Computed values

FeRh$_{2}$Zn (space group P4/mmm, No. 123) | DFT-r2SCAN | volume 13.3 Å³/atom
ScAl7O12 (space group Pc) | DFT-r2SCAN | volume 8.8 Å³/atom